Simulation summary

We ran rev-vdW-DF2 on Rh(acac)(CO)2 adsorbed on Rh(211) precovered with 11.2 H per nm² (1.78 nm² cell, acac: acetylacetonate) and found that its Bader charge on the adsorbate (net) is -0.51 e, its work-function difference between the surface with and without the adsorbate is -0.41 eV and its harmonic ν_max of the adsorbate is 3075 cm^-1.
We ran optB88-vdW//rev-vdW-DF2 on the reaction Ir(MeCp)(chd)* → Ir(MeCp)* + chd* on Ir(111) precovered with 1.2 (MeCp) per nm² (1.61 nm² cell, chd: 1,3-cyclohexadiene) (remark: the same calculation in rev-vdW-DF2 missed its lab check on clean surfaces' barriers; the path may rise further; only an estimate, as no saddle converged) and found that its E_a from the adsorbed reactant is 1.09 eV.
When Y_Al–Y_Al in alpha-alumina (charge 0, atom: O with 2 Al at 1.81 to 1.94 Å and 2 Y at 2.06 to 2.22 Å, 2.1 Å from the defect) is calculated with HSE06 ΔSCF on r2SCAN geometries (remark: such values missed their lab check), the O 1s XPS chemical shift relative to the defect-free host is -0.72 eV.
When an O atom (bonded to 2 Ga and 1 Zn; 2.92 Å from the defect) at interstitial H (charge -1; as H on metal; nearest metals Ga at 1.5 Å, Zn at 2.0 Å, Ga at 3.0 Å, Ga at 3.3 Å and Ga at 3.3 Å) in amorphous Ga-Zn oxide (Ga:Zn = 5:1) is calculated with r2SCAN meta-GGA (remark: not checked against measurements; a learned potential made the glass; usually not the lowest form at this charge; includes a lasting rearrangement of the glass; without the cell's charged background, about 0.2 eV higher per unit of positive charge; with the core hole its sign may differ), the O 1s binding energy shift in the initial-state approximation, relative to the O mean in the pristine film is 0.01 eV and the initial-state ΔBE(O 1s) vs. the same atom without the defect is 0.07 eV.
When perovskite-type BaTiO3 co-doped on the Ba sublattice with 1 La and 1 Na per 8 formula units (energetically preferred among the configurations studied, no residual stress, space group No. 8 (Cm), a ≤ b ≤ c (pseudocubic), monodomain at 0 K with strain held fixed) is calculated with DFT-LDA (remark: the same calculation in r2SCAN+rVV10 missed its lab check; functionals disagree over twofold along one direction; the cell is polar, so this may be a frozen ferroelectric's response), the lowest principal static dielectric constant is 83.0, the principal static dielectric constant ε_2 (ε_1 ≤ ε_2 ≤ ε_3) is 161 and the maximum principal static relative permittivity is 322.
We ran r2SCAN+rVV10 on the band of the C-H stretch of CH bonded to two C and two Mo (4 modes per cell) at the reacting site before the step C5H5* → C5H4* + H* (earlier: Cp is adsorbed alone) on clean Mo(110) (1.1 nm² surface cell) (remark: such values missed their lab check in r2SCAN+rVV10) and found that its harmonic band position averaged over modes with intensities as weights is 3125 cm^-1, its anharmonic frequency (Morse estimate) is 2992 cm^-1 and its harmonic wavenumber after deuteration (H → D) is 2305 cm^-1.
When an N atom (bonded to 3 Si at 1.70 to 1.74 Å; 2.4 Å from the defect's centre; 2.1 Å into the amorphous Si4O5N2 from the interface) at a Si dangling bond (backed by two N and one O) with added Cl (charge 0; 2.3 Å into the amorphous Si4O5N2 from the interface) in a stack of Si4O5N2/Si(001) interface is calculated with PBEsol ΔSCF on HSE06 geometries (remark: atoms' shifts narrowly missed their lab check; one small model of the interface), the N 1s binding energy shift with respect to the same atom without the defect is 0.15 eV, the initial-state contribution to the N 1s core-level shift relative to the same atom without the defect is 0.18 eV and the contribution of final-state screening to the nitrogen 1s XPS shift compared with the same atom without the defect is -0.03 eV.
When a P_O center in α-tin monoxide is calculated with DD-RSH-CAM + a hydrogenic model with r2SCAN's band mass (remark: an unsure finite-size correction; the host's gap may be too wide; this method missed its lab check), the (0/1-) CTL below the CBM is 0.45 eV.
When the gas-phase ion-pair formation e⁻ + WOCl4(thf) → WOCl3(thf)⁺ + Cl⁻ + e⁻ (thf: tetrahydrofuran) is calculated with B2GP-PLYP-D3(BJ)//ωB97X-D3(BJ) (remark: not checked against measurements), the thermodynamic energy threshold E_thr at 0 K is 6.46 eV.
When a Ga atom (bonded to 4 O; 3.41 Å from the defect) at an O vacancy holding one H (charge +1; as H on metal; the missing O was bonded to 3 Ga; nearest metals Ga at 2.0 Å, Ga at 2.0 Å, Ga at 2.2 Å, Ga at 3.1 Å and Ga at 3.3 Å) in amorphous Ga2O3 is calculated with LAK on r2SCAN geometries (remark: such values missed their lab check; a learned potential made the glass), the ⁷¹Ga quadrupolar coupling constant C_Q is 19.6 MHz.
When Si2Cl6 adsorbed on Si-terminated NiSi2(111) precovered with 15.6 Ni per nm² (1.15 nm² cell) is calculated with RPBE//rev-vdW-DF2 (remark: the same calculation in rev-vdW-DF2 missed its lab check on clean surfaces; it binds differently on the clean surface), the change in adsorbate binding energy from the clean surface (positive = weakened, negative = strengthened) is 0.13 eV.
We ran DD-PBE0 on HSE06 geometries on an Au_i center in gallium nitride (charge +2, spin 1/2, about Cs symmetry, nucleus: Ga with 4 N at 1.94 to 1.96 Å, 3.24 Å from the atom with the most spin) (remark: the isotropic part lacks core polarization) and found that its Fermi contact term for ⁶⁹Ga is -5.82 MHz and its Ga-69 dipolar hyperfine constant A_dip (A∥ = A_iso + 2A_dip) is 0.41 MHz.